Computed values

At the LDA level, neutral antisite aluminum on the magnesium sublattice (AlMg) in MgInAl intermetallic (space group I4mm) (27-atom host supercell) shows a DOS near E_F (about ±0.4 eV) of 0.451 states/eV per atom.